DFT results

Calculations on the band of the bend of IrH bonded to 9 Ir (the lower in wavenumber of 2 such; one mode per cell) at the reacting site before the step Br* + H* → HBr (earlier: HBr dissociates at a bond to H) on Ir(111) (clean) (1.0 nm² surface cell) with r2SCAN+rVV10 (remark: not checked against measurements) yield an integrated IR absorption intensity per cell, polarised along the surface normal of 0.0 km/mol.
Calculations on an N dangling bond (backed by two Si) near the interface of nitrided SiO2 on Si(110) (0.3 Å into the amorphous SiO2 from interface 2, total charge -1, reaction: N-H + H in a bond of the channel → bare N + H2) with HISS (remark: one path at one site in one model; the bonds that change differ from those named; not checked against measurements) yield an activation energy of the forward reaction of 1.40 eV, an E_TS − E_FS of 0.76 eV and a reaction energy (negative = exothermic) of 0.64 eV.
With PBEsol on r2SCAN geometries, we obtain for Ti at an interstitial site in Nb₄N₃ (I4/mmm) (remark: not checked against measurements) a dissolution energy of Ti, referenced to bulk Ti of 5.43 eV.
With r2SCAN+rVV10//rev-vdW-DF2, we obtain for the reaction 1/3 [CuCl]3(g) + 1/2 CH3CH(CH3)OH(g) → Cu(s) + 1/2 CH3C(CH3)O(g) + HCl(g) (remark: this method missed its lab check, putting depositions too far uphill) a ΔE_el for the reaction of 0.09 eV, a ΔG_rxn (200 °C, each gas at 1 bar) of -0.44 eV, a ΔG_rxn (300 °C, each gas at 1 bar) of -0.53 eV and a ΔG_rxn (400 °C, each gas at 1 bar) of -0.62 eV.
With r2SCAN+rVV10//rev-vdW-DF2, we obtain for the reaction Mo(N(CH3)2)4* → Mo(N(CH3)2)3* + N(CH3)2* on Si-terminated tetragonal MoSi2(112) precovered with 19.4 Mo per nm² (1.65 nm² cell) (remark: the same calculation in rev-vdW-DF2 missed its lab check on clean surfaces' barriers) a forward activation barrier from the adsorbed reactant of 0.31 eV and an E_TS − E(gas-phase reactant) of -5.39 eV.
Calculations on the reaction SbH* → Sb* + H* (decomposition of an adsorbed fragment; the group's H moves to a surface Ge atom that is two bonds from its site) bridging the two atoms of one dimer (Ge and Ge) on Si(001)-2×1 topped by a layer of Ge and otherwise clean (cell area 2.36 nm²) with RPBE//r2SCAN+rVV10 (remark: r2SCAN+rVV10 missed its lab check on barriers; a spin crossing wasn't calculated; the path was followed in a higher electronic state) yield an activation energy of 0.75 eV and an E_a (reverse) of 0.55 eV.
Calculations on Cu on Zn's site next to Sn on Zn's site in wurtzite ZnO (P63mc) (charge +2, spin 1/2, about C1 symmetry, nucleus: Zn with 4 O at 1.93 to 2.06 Å, 3.32 Å from the atom with the most spin) with HSE06 yield a ⁶⁷Zn quadrupolar coupling constant C_Q of 19.6 MHz, an EFG asymmetry (V_xx − V_yy)/V_zz of 0.38, a net spin within the atom's Voronoi cell of 0.002 electrons and an integrated d spin density inside the atomic PAW sphere of 0.002 electrons.
With HSE06, we obtain for interstitial O near the interface of SiO2 on 4H-SiC(11-20) (0.6 Å into the amorphous SiO2 from interface 1, bonded to 2 Si at charge +2, bonded to 2 Si at charge -2) (remark: one site in one model; a metastable level; the defect moves or rebonds away from this site; this method missed its lab check; includes rebonding) a mass-weighted distortion ΔQ (+1/0) of 8.0 amu^½ Å.
Calculations on polar orthorhombic (Pca21) ZrO₂ with La on 6.25% of the cation sites and compensating vacancies on 1.56% of the O sites (epitaxially strained to the (001) plane of the polar phase at -1% biaxial strain, in its own lowest-energy orientation, single Zr₃₀La₂O₆₃ SQS) with r2SCAN+rVV10 (remark: not checked against measurements) yield a minimum pseudocubic lattice parameter of 5.036 Å, a length of the middle pseudocubic axis of 5.164 Å and a longest pseudocubic lattice parameter of 5.247 Å.
With LAK on r2SCAN geometries, we obtain for an O atom (bonded to 1 In, 1 Ga and 1 Zn; 2.79 Å from the defect) at an O vacancy with one H 4.4 Å away (charge +1; as H on metal; the missing O was bonded to 2 Ga and 1 Zn; the metals nearest to the vacant site are Ga at 1.8 Å, Ga at 2.0 Å, Zn at 2.7 Å, Zn at 2.9 Å and Zn at 3.2 Å) in amorphous InGaZnO4 (cooled at 3 K/ps) (remark: such values missed their lab check; a learned potential made the glass) a ¹⁷O quadrupole coupling C_Q (eQV_zz/h) of -4.47 MHz.
With RPBE//rev-vdW-DF2, we obtain for HCOOH(ads) → CHOH(ads) + O(ads) on acetylacetonate-covered Rh(111) (1.9 ligands/nm²) (1.57 nm² cell, acac: acetylacetonate) (remark: the barrier may be too high, as the path starts above the reactants' lowest state; the clean surface's value is doubtful; the clean surface's cell may differ in width) a transition-state destabilisation relative to the clean surface, both energies referenced to the gas (positive = less stable) of 0.30 eV.
Calculations on an O atom (neighbours Ga at 1.89 Å (which has 4 O), Ga at 1.93 Å (4 O), Ga at 1.94 Å (4 O); 2.22 Å from the defect) at an O vacancy (charge +2; the missing O was bonded to 3 Ga; nearest metals Ga at 2.2 Å, Ga at 2.3 Å, Ga at 2.4 Å, Ga at 2.9 Å and Ga at 3.3 Å) in amorphous Ga-Zn oxide (Ga:Zn = 5:1) with HSE06 on r2SCAN geometries (remark: such values missed their lab check; a learned potential made the glass) yield a ¹⁷O quadrupole coupling C_Q (eQV_zz/h) of 7.37 MHz and an electric-field-gradient (EFG) asymmetry η of 0.19.